Calculated properties

* gaseous 2,3-dimethyl-1,3-butadiene (dmbd), C atom (bonded to 2 H and C; one of 2 alike), molecule in isolation: CCSD(T) with a fixed core hole on r²SCAN+rVV10 geometries ΔBE(C 1s) vs. gas-phase CH4 (reference C bonded to 4 H) -1.01 eV
* bare AlN(10-10), C atom (bonded to O and 2 C, and to N of the surface) of intact adsorbed hexafluoroacetylacetone (enol), coverage 1.08 per nm²: HSE06 ΔSCF on r²SCAN+rVV10 geometries (remark: not checked against measurements; at best metastable, as a reacted form is lower) C 1s ΔBE (ref. C in gas-phase hfacH, bonded to O and 2 C, bonds to non-H atoms 1.31, 1.36 and 1.52 Å) -1.05 eV
* clean monoclinic HfO2(-111) surface, C atom (in C6H16NSi; bonded to H, N and 2 C; one of 2 alike) of reacted SiH3(NiPr2) (split into C6H16NSi (on O) and H (on Hf)), surface concentration Γ = 0.76 nm⁻²: PBEsol ΔSCF on r²SCAN+rVV10 geometries (remark: not checked against measurements; other products may be lower) core-level C 1s binding-energy shift (relative to C bonded to H, N and 2 C in gaseous SiH3(NiPr2)) -0.29 eV
* α-cristobalite SiO2(101) with 4.9 single silanols per nm², C atom (in C6H17HfN2S; bonded to 3 H and N; one of 2 alike) of the adsorbed product of the step O-Hf(NEtMe)3* + H2S → O-Hf(NEtMe)2(SH)* + HNEtMe (earlier: Hf(NEtMe)4 binds at O-H and loses NEtMe as HNEtMe), coverage 0.61 per nm²: PBEsol ΔSCF on r²SCAN+rVV10 geometries (remark: not checked against measurements; the product may have lower forms) core-level C 1s binding-energy shift relative to C bonded to 3 H and N in gaseous Hf(NEtMe)4, a mean over 4 such atoms -0.18 eV
* SiO2/4H-SiC(11-20) structure after nitridation, C atom (bonded to 1 C at 1.65 Å and 3 Si at 1.91 to 1.95 Å; bonded to the added C; 5.5 Å into the 4H-SiC from the interface) at C on Si's site (charge 0; 6.8 Å into the 4H-SiC from the interface) in a stack: PBEsol ΔSCF on HSE06 geometries (remark: atoms' shifts narrowly missed their lab check; one small model of the interface) ΔE_B(C 1s) relative to the same atom in the defect-free system 0.64 eV, initial-state C 1s binding energy shift relative to the same atom in the defect-free structure 0.75 eV, final-state component of the C 1s CLS vs. the same atom in the defect-free cell -0.11 eV
* clean (0001) surface of titanium, C atom (in C5H7O; bonded to H and 2 C, and to Ti of the surface) of reacted acetylacetone (enol) (split into C5H7O (on Ti), O (on Ti) and H (on Ti)), surface concentration Γ = 0.84 nm⁻²: RPBE ΔSCF on r²SCAN+rVV10 geometries (remark: not checked against measurements; other products may be lower) core-level C 1s binding-energy shift (relative to C bonded to H and 2 C in gaseous Hacac, after adding the adsorbate-free surface's work function) -1.81 eV
* α-Ge, substitutional Ga dopant adjacent to a substitutional C dopant, at the measured lattice, charge -1, atom: C with 3 Ge at 2.07 to 2.08 Å and 1 Ga at 2.09 Å, part of the defect: HSE06 ΔSCF on r²SCAN geometries (remark: such values missed their lab check; one k-point can split like atoms by about 0.3 eV) C 1s core-level binding energy shift relative to substitutional C on the Ge site in charge state 0 -0.58 eV
* β-Ga2O3 (010) surface without adsorbates, C atom (in C2H5; bonded to 3 H and C) of reacted ZnEt2 (split into C2H5Zn (on Ga and O) and C2H5 (on Ga)), surface concentration Γ = 0.73 nm⁻²: HSE06 ΔSCF on r²SCAN+rVV10 geometries (remark: not checked against measurements; the surface is metastable, as it has a lower form; other products may be lower) carbon 1s binding-energy shift relative to gas-phase Zn(C2H5)2 C bonded to 3 H and C 0.24 eV
* clean (110) surface of tungsten, C atom (in C6H6N; bonded to H and 2 C, and to 2 W of the surface) of the adsorbed product of the step aniline → NHPh* + H* (aniline dissociates at a bond to H), surface concentration Γ = 0.88 nm⁻²: r²SCAN ΔSCF on r²SCAN+rVV10 geometries (remark: not checked against measurements; the product may have lower forms) core-level C 1s binding-energy shift (relative to C bonded to H and 2 C in gaseous aniline, C-C 1.39 to 1.40 Å, after adding the adsorbate-free surface's work function) -0.49 eV, initial-state part of the C 1s shift (relative to C bonded to H and 2 C in gaseous aniline, C-C 1.39 to 1.40 Å, after adding the adsorbate-free surface's work function) 2.36 eV, final-state (screening) part of the C 1s shift (relative to C bonded to H and 2 C in gaseous aniline, C-C 1.39 to 1.40 Å, after adding the adsorbate-free surface's work function) -2.85 eV
* hydroxylated wz-ZnO(0001) (5.6 μ-OH nm⁻²), C atom (in C9H21O3Ti; bonded to H, O and 2 C; C-O 1.43 Å, C-C 1.52 Å) of the adsorbed product of the step O-H* + Ti(OiPr)4 → O-Ti(OiPr)3* + iPrOH, surface concentration Γ = 0.92 nm⁻²: r²SCAN ΔSCF on r²SCAN+rVV10 geometries (remark: not checked against measurements; the slab has an unscreened polarization field; the product may have lower forms) core-level C 1s binding-energy shift (relative to C bonded to H, O and 2 C in gaseous Ti(OiPr)4) -2.32 eV, initial-state part of the C 1s shift (relative to C bonded to H, O and 2 C in gaseous Ti(OiPr)4) -1.13 eV, final-state (screening) part of the C 1s shift (relative to C bonded to H, O and 2 C in gaseous Ti(OiPr)4) -1.19 eV
* bare monoclinic ZrO2(-111), C atom (bonded to 2 C and 2 Co) of intact adsorbed dicobalt hexacarbonyl tert-butylacetylene, coverage 0.75 per nm²: HSE06 ΔSCF on r²SCAN+rVV10 geometries (remark: not checked against measurements; at best metastable, as a reacted form is lower; less sure, as electrons probably drifted into a level that the hole pulls down) core-level C 1s binding-energy shift (relative to C bonded to 2 C and 2 Co in gaseous CCTBA) -1.28 eV
* bare MgO(100), C atom (in CH3; bonded to 3 H, and to Mg of the surface) of the adsorbed product of the step AlMe3 → AlMe2* + Me*, coverage 0.71 per nm²: HSE06 ΔSCF on r²SCAN+rVV10 geometries (remark: not checked against measurements; the product may have lower forms) C 1s core-level shift (CLS) referenced to C coordinated by 3 H and Al in the free AlMe3 molecule -3.64 eV